Calculated properties

Formula; Functional; Remark; Result
single Co adatom on Ru(0001) with Ti in a quarter of its top layer; transition-state theory on PBEsol with r²SCAN+rVV10's prefactor; "not checked against measurements; the added element's arrangement is assumed"; "surface-diffusion hop rate per path, lowest-barrier direction, 25 °C 14 s⁻¹; surface-diffusion hop rate per path, lowest-barrier direction, 100 °C 2700 s⁻¹; surface-diffusion hop rate per path, lowest-barrier direction, 250 °C 1.1e+06 s⁻¹; surface-diffusion hop rate per path, lowest-barrier direction, 400 °C 3.2e+07 s⁻¹"
individual C atom on the (100) surface of Rh; transition-state theory on r²SCAN+rVV10; "this method missed its lab check on barriers; the program warned about an electronic state"; "surface-diffusion hop rate per path, lowest-barrier direction, 25 °C 3.5e-12 s⁻¹; surface-diffusion hop rate per path, lowest-barrier direction, 100 °C 2.7e-07 s⁻¹; surface-diffusion hop rate per path, lowest-barrier direction, 250 °C 0.098 s⁻¹; surface-diffusion hop rate per path, lowest-barrier direction, 400 °C 120 s⁻¹"
a single Mo adatom on Pt(111) with a quarter monolayer of S; transition-state theory on PBEsol; "not checked against measurements; the adatom is metastable, as it's lower once it enters or rearranges the surface; it has partly or wholly broken a bond of the surface; the added element's arrangement is assumed; the prefactor is assumed, and may be tenfold off"; "surface-diffusion hop rate per path, lowest-barrier direction, 25 °C 330 s⁻¹; surface-diffusion hop rate per path, lowest-barrier direction, 100 °C 48000 s⁻¹; surface-diffusion hop rate per path, lowest-barrier direction, 250 °C 1.5e+07 s⁻¹; surface-diffusion hop rate per path, lowest-barrier direction, 400 °C 3.9e+08 s⁻¹"
a single Ru adatom on Cu(111) with a quarter monolayer of I; transition-state theory on RPBE with r²SCAN+rVV10's prefactor; "not checked against measurements; the adatom is metastable, as it's lower once it enters or rearranges the surface; functionals disagree on its spin; the added element's arrangement is assumed"; surface-diffusion hop rate per path, lowest-barrier direction, 25 °C 6e+10 s⁻¹